Computed values

DFT-PBE predicts that MgAgAs-type LuNiSb has a bulk modulus of 95 GPa. DFT-PBE gives InAlO3 in Pm-3m, no. 221 a bulk modulus of 177 GPa. SevenNet-0 (machine-learned potential) predicts that Ni4N in R-3m, no. 166 has a bulk modulus of 277 GPa. MACE-MPA-0 (machine-learned potential) gives VMoN2 in Pmm2 a bulk modulus of 338 GPa. SevenNet-0+D3(BJ) (machine-learned potential) predicts that ordered Mg0.5Zn0.5Se in Pmn21, no. 31 has a bulk modulus of 55 GPa. PET-OMAD-S (machine-learned potential) predicts that Li2Mg3As2Se in P4/mmm, no. 123 has a bulk modulus of 52 GPa. DFT-PBEsol gives rock-salt ZrN in Fm-3m a bulk modulus of 272 GPa. Measurements on it find a bulk modulus of 249 GPa (cubic rocksalt). SevenNet-0 (machine-learned potential) predicts that B1 TiC has a bulk modulus of 272 GPa. In the lab, it shows a bulk modulus of 242 GPa (rock-salt). DFT (r2SCAN) gives CSi5 in P3m1, no. 156 a bulk modulus of 109 GPa. DFT-PBEsol gives ScGaAlN3 in P3m1 a bulk modulus of 231 GPa. vdW-DF-C09 gives VS2 in P-3m1 a bulk modulus of 57 GPa. PET-OMat-S+D3(BJ) (machine-learned potential) predicts that BiSbTe3 in Cm, no. 8 has a bulk modulus of 34 GPa. DFT-PBE predicts that Ta2SiGe in Pmm2 has a bulk modulus of 173 GPa. EAM (force field) gives TiTaW6 in Pmmm a bulk modulus of 260 GPa. CHGNet 0.3.0 (machine-learned potential) gives MnNi2O3 in P-3m1 a bulk modulus of 100 GPa. optB88-vdW predicts that KSb2 in Fd-3m has a bulk modulus of 32 GPa.